First-principles data

Within r2SCAN+rVV10, Ag2 Al1 Mg1 Se4 (I-4, #82) is found to have a Fermi-level DOS projected onto Ag 4d orbitals (per eV per Ag atom) of 0.80, a Fermi-level DOS projected onto Al 3p orbitals (per eV per Al atom) of 0.049 and a Fermi-level DOS projected onto Se 4p orbitals (per eV per Se atom) of 1.36.

Within r²SCAN, C15 HfFe₂ is found to have a Fermi-level DOS projected onto Hf 5d orbitals (per eV per Hf atom) of 0.39 and a Fermi-level DOS projected onto Fe 3d orbitals (per eV per Fe atom) of 0.37.